DFT results

At the vdW-DF2 level, the point defect Ni_Co in Sn4CoMn (space group C2/m) (1 of 4 replaced) (remark: doubtful: it includes the strain energy of another functional's geometry) shows an energy of substitution of -0.3 eV.
According to r2SCAN+D3(BJ), the point defect P_O in IrCaSr3O6 (space group R-3c) (1 of 24 replaced) (remark: doubtful: it includes the strain energy of another functional's geometry) has an energy of substitution of 5.1 eV.
According to HSE06, a (100)-oriented Rh2EuGe2 surface (space group I4/mmm) (slab thickness = 4.1 Å) has a magnetic moment of 1.4 Bohr magnetons per atom.
According to PBEsol, the (010) surface of Sr2LuNbO6 (space group P21/c) (8.7 Å film) has an ionisation energy of 5.6 eV.
According to HSE06, a (101)-oriented TaZr2Ge2 surface (space group P4/mbm) (slab thickness = 9.9 Å) has a theoretical band gap Eg of 0.0 eV.
According to LDA, a neutral As interstitial in In6GaAs6Sb (space group P1) (28-atom cell, from the pure elements) (remark: doubtful: it includes the strain energy of another functional's geometry) has an energy of formation of 2.1 eV.
According to HSE06, the point defect Y_Hf (site 3 of 3) in Zn4RuHf5 (space group P4/mmm) (dopant: Y, 20%) has a theoretical gap between the highest occupied and lowest unoccupied levels of 0.000 eV.
According to r2SCAN+rVV10, the neutral point defect V_Zn (site 3 of 3) in GaZn5Mn2 (space group Pbam) (32-site supercell, all Δμ = 0 relative to the elemental phases) has an energy of formation of 1.2 eV.